Calculated properties

Crystal & Space group & Case & Functional & Result \\
\hline
LiBaBi & P-62m & - & PBE & lattice parameter along the a axis 8.380 Å; lattice constant c 5.074 Å; density 5.703 g/cm3; mean nearest-neighbour (NN) spacing 3.338 Å; separation of the closest pair of atoms 3.219 Å \\
Sc3InN4 & Cmmm & - & PBEsol & lattice parameter along the a axis 6.347 Å; cell length b 9.066 Å; lattice constant c 3.199 Å \\
ordered WSe1.5S0.5 & Cm & - & r²SCAN+D3(BJ) & lattice parameter along the a axis 13.08 Å; cell length b 3.268 Å; lattice constant c 5.657 Å; density 8.831 g/cm3; mean nearest-neighbour (NN) spacing 2.466 Å; angle between the a and c axes of the conventional cell 98.11 ° \\
WMoSe3Te & P3m1 & - & PBE+D3(BJ) & lattice parameter along the a axis 3.331 Å; lattice constant c 13.01 Å \\
Hf2CH & R-3m & N on the C site, 1 of 7 replaced & PBEsol & lattice parameter along the a axis 3.263 Å; lattice constant c 15.53 Å; ⟨d⟩ from the doped site to its 6 NNs 2.228 Å; volume change per atom -0.771 % \\
ZnCr2O2Se2 & Cm & P on the Se site (site 2 of 3), 1 of 8 replaced & PBEsol & lattice parameter along the a axis 11.90 Å; cell length b 6.431 Å; lattice constant c 6.659 Å; ⟨d⟩ from the doped site to its 4 NNs 2.348 Å; volume change per atom -1.264 % \\
SnGeSi4 & P3m1 & - & r2SCAN & lattice parameter along the a axis 4.009 Å; lattice constant c 9.827 Å \\
cinnabar (mercury sulfide) & P3_221 & As on the S site, 1 of 12 replaced & r2SCAN & lattice parameter along the a axis 4.296 Å; lattice constant c 9.655 Å; ⟨d⟩ from the doped site to its 2 NNs 2.500 Å; volume change per atom 0.667 % \\
WO2 & - & (110) film, about 10 Å thick & PBEsol & lattice parameter along the a axis 2.672 Å; cell length b 7.005 Å; mean nearest-neighbour (NN) spacing 1.941 Å; thickness excluding van der Waals radii 9.940 Å \\
δ′-niobium nitride & - & Ti on the Nb site, x_Ti = 12.5% & PBE & lattice parameter along the a axis 2.979 Å; lattice constant c 5.512 Å; ⟨d⟩ from the doped site to its 6 NNs 2.191 Å; volume change per atom -1.308 % \\
TiNbAl6 & C2/m & - & r2SCAN & lattice parameter along the a axis 9.403 Å; cell length b 3.824 Å; lattice constant c 7.654 Å \\
HfZrTi4N6 & C2/m & - & PBEsol & lattice parameter along the a axis 9.672 Å; cell length b 4.338 Å; lattice constant c 6.114 Å; density 7.441 g/cm3; mean nearest-neighbour (NN) spacing 2.120 Å; angle between the a and c axes of the conventional cell 108.5 ° \\